First-principles data

WC (P-6m2), free-standing 1.33 nm diameter [0001] nanowire, 38 atoms per repeat, as W19C19, 300 K, current along the wire, by projection on atomic spheres by DFT-r2SCAN (remark: partly reconstructed from the ideal cut; magnetic here, unlike the bulk, perhaps spuriously; functionals differ widely on its moments; the k-mesh may miscount a channel) => ballistic conductance projected onto the under-coordinated atoms, normalised to the total 69.0 %
CoSi₂ (cobalt disilicide) (Fm3̄m), freestanding 0.44-nm-thick (100)-oriented thin film, 3 atomic planes, both outermost planes Si, [011] transport at 300 K, from projections onto atom-centered spheres by DFT-r2SCAN => fraction of the ballistic conductance carried by layer 1 from the top (Si) 23.2 %, fraction of the ballistic conductance carried by layer 2 from the top (Co) 53.5 %
NbAs (niobium monoarsenide) (I4₁md), freestanding 2.36-nm-thick (001)-oriented thin film, 16 atomic layers thick, inequivalent surfaces, Nb termination on top, 300 K, current along the low-conductivity in-plane <100> axis, atomic-sphere projection by DFT-r2SCAN (remark: magnetic here, unlike the bulk, perhaps spuriously) => fraction of the ballistic conductance carried by layer 1 from the top (Nb) 23.2 %, fraction of the ballistic conductance carried by layer 2 from the top (As) 1.7 %, fraction of the ballistic conductance carried by layer 3 from the top (Nb) 11.7 %, fraction of the ballistic conductance carried by layer 4 from the top (As) 1.1 %, fraction of the ballistic conductance carried by layer 5 from the top (Nb) 8.6 %, fraction of the ballistic conductance carried by layer 6 from the top (As) 0.9 %
RuAl (ruthenium monoaluminide) (Pm3̄m), freestanding 2.95-nm-thick (110)-oriented thin film, slab of 14 atomic layers, ordered H adlayer (7.9 atoms/nm²) on the top surface, 300 K, transport along [001], projected onto atomic spheres by DFT-r2SCAN (remark: a slightly lower magnetic state may exist) => relative contribution of atomic layer 6 from the top (aluminum and ruthenium) to the ballistic conductance 7.6 %, relative contribution of atomic layer 7 from the top (aluminum and ruthenium) to the ballistic conductance 7.3 %, relative contribution of atomic layer 8 from the top (aluminum and ruthenium) to the ballistic conductance 7.0 %, relative contribution of atomic layer 9 from the top (aluminum and ruthenium) to the ballistic conductance 7.6 %, relative contribution of atomic layer 10 from the top (aluminum and ruthenium) to the ballistic conductance 7.4 %, relative contribution of atomic layer 11 from the top (aluminum and ruthenium) to the ballistic conductance 7.3 %
Cu (copper) (Fm3̄m), freestanding nanowire (growth direction [110], diameter 1.57 nm), 43-atom repeat unit, axial transport at 300 K, atomic-sphere projection by DFT-r2SCAN => ballistic conductance projected onto the under-coordinated atoms, normalised to the total 47.0 %
CoSi (cobalt monosilicide) (P2₁3), freestanding 1.24-nm-thick (110)-oriented thin film, [001] transport at 300 K, from projections onto atom-centered spheres, slab of 24 atomic layers with two silicon-terminated surfaces, each cleaved 0.58 Å above the subsurface Co/Si layer by DFT-r2SCAN (remark: magnetic here, unlike the bulk, perhaps spuriously; functionals differ widely on its moments) => fraction of the ballistic conductance carried by layer 7 from the top (Si) 0.3 %, relative contribution of atomic layer 8 from the top (cobalt and silicon) to the ballistic conductance 6.9 %, fraction of the ballistic conductance carried by layer 9 from the top (Co) 7.6 %, fraction of the ballistic conductance carried by layer 10 from the top (Co) 7.9 %, relative contribution of atomic layer 11 from the top (cobalt and silicon) to the ballistic conductance 7.9 %, fraction of the ballistic conductance carried by layer 12 from the top (Si) 0.4 %
Al (aluminium) (Fm3̄m), freestanding nanowire (growth direction [110], diameter 2.66 nm), 99-atom repeat unit, axial transport at 300 K, atomic-sphere projection by DFT-r2SCAN (remark: the k-mesh may miscount a channel) => ballistic conductance projected onto the under-coordinated atoms, normalised to the total 33.0 %
NiAl (nickel monoaluminide) (Pm3̄m), freestanding nanowire (growth direction [100], diameter 0.91 nm), wire stoichiometry Al₈Ni₈, 16-atom 1D unit cell, axial current, 300 K, resolved by projection on spheres around the atoms by DFT-r2SCAN (remark: magnetic here, unlike the bulk, perhaps spuriously; functionals differ widely on its moments) => ballistic conductance projected onto the under-coordinated atoms, normalised to the total 76.0 %
NbP (niobium monophosphide) (I4₁md), freestanding nanowire (growth direction [100], diameter 0.99 nm), wire stoichiometry Nb₈P₈, 16-atom 1D unit cell, axial current, 300 K, resolved by projection on spheres around the atoms by DFT-r2SCAN (remark: magnetic here, unlike the bulk, perhaps spuriously) => ballistic conductance projected onto the under-coordinated atoms, normalised to the total 80.0 %
MoSi2 (I4/mmm), free-standing 0.68 nm thick (110) film, 3 atomic layers, with 5.6 H atoms/nm² adsorbed in an ordered layer on the top face, 300 K, current along [1-1-1], by projection on atomic spheres by DFT-r2SCAN => relative contribution of adsorbed hydrogen to the ballistic conductance 0.6 %, relative contribution of atomic layer 1 from the top (molybdenum and silicon) to the ballistic conductance 55.4 %, relative contribution of atomic layer 2 from the top (molybdenum and silicon) to the ballistic conductance 5.3 %, relative contribution of atomic layer 3 from the top (molybdenum and silicon) to the ballistic conductance 38.6 %
RhAl (rhodium aluminide) (Pm3̄m), freestanding 0.63-nm-thick (110)-oriented thin film, slab of 3 atomic layers, ordered F adlayer (8 atoms/nm²) on the top surface, 300 K, transport along [001], projected onto atomic spheres by DFT-r2SCAN => relative contribution of adsorbed fluorine to the ballistic conductance 2.5 %, relative contribution of atomic layer 1 from the top (aluminum and rhodium) to the ballistic conductance 40.2 %, relative contribution of atomic layer 2 from the top (aluminum and rhodium) to the ballistic conductance 27.0 %, relative contribution of atomic layer 3 from the top (aluminum and rhodium) to the ballistic conductance 30.3 %
NiSi (Pnma), free-standing 1.84 nm thick (010) film, 11 atomic layers, with 3.5 N atoms/nm² adsorbed in an ordered layer on the top face, 300 K, current along [100], by projection on atomic spheres by DFT-r2SCAN => relative contribution of adsorbed nitrogen to the ballistic conductance 0.7 %, relative contribution of atomic layer 1 from the top (nickel and silicon) to the ballistic conductance 7.3 %, relative contribution of atomic layer 2 from the top (nickel and silicon) to the ballistic conductance 7.7 %, relative contribution of atomic layer 3 from the top (nickel and silicon) to the ballistic conductance 8.1 %, relative contribution of atomic layer 4 from the top (nickel and silicon) to the ballistic conductance 8.4 %, relative contribution of atomic layer 5 from the top (nickel and silicon) to the ballistic conductance 9.0 %
Mo (molybdenum) (Im3̄m), freestanding 1.37-nm-thick (111)-oriented thin film, 15 atomic layers thick, [101̄] transport at 300 K, states projected onto atom-centered spheres by DFT-r2SCAN => proportion of the total ballistic conductance G_bal in atomic plane 7, counting from the top 5.2 %, proportion of the total ballistic conductance G_bal in atomic plane 8, counting from the top 6.8 %
CuAl₂ (copper dialuminide) (I4/mcm), freestanding 0.57-nm-thick (110)-oriented thin film, [001] transport at 300 K, 5-atomic-layer slab with two Al-terminated surfaces, each cleaved 1.35 Å above the underlying Al layer, top side carrying an ordered Cl adlayer of 4.9 × 10¹⁴ atoms/cm², from projections onto atom-centered spheres by DFT-r2SCAN => relative contribution of adsorbed chlorine to the ballistic conductance 6.0 %, fraction of the ballistic conductance carried by layer 1 from the top (Al) 17.4 %, fraction of the ballistic conductance carried by layer 2 from the top (Al) 5.7 %, fraction of the ballistic conductance carried by layer 3 from the top (Cu) 41.9 %, fraction of the ballistic conductance carried by layer 4 from the top (Al) 8.2 %, fraction of the ballistic conductance carried by layer 5 from the top (Al) 20.8 %